Q: What does r²SCAN+rVV10 give for the reaction O-AlMeCl* + H → O-AlCl(CH2)* + H2 (hydrogen abstraction by a radical; following O-H* + AlMe2Cl → O-AlMeCl* + CH4; the grafted Al is bonded to one O and one OH of the surface) on α-cristobalite SiO2(101) with 4.9 single silanols per nm² (1.63 nm² cell) (remark: not checked against measurements)?
A: The activation energy from the adsorbed state is 0.16 eV, the E$_{TS}$ relative to the separated reactants is 0.08 eV, the activation barrier for the reverse reaction, starting from the adsorbed products is 0.36 eV and the overall barrier for reaction and desorption, taken as the largest uphill energy difference from any earlier to any later state is 0.16 eV.